First-principles data

The V(Ga)-O(As) associate in zinc-blende gallium(III) arsenide (charge 0, spin 1, about Cs symmetry, nucleus: As with 4 Ga at 2.45 to 2.48 Å, 4.13 Å from the atom with the most spin, mean of 2 alike) was studied in r2SCAN on HSE06 geometries, where its ⁷⁵As nuclear quadrupole coupling constant equals 14.4 MHz and its local spin population from Voronoi analysis equals 0.040 electrons.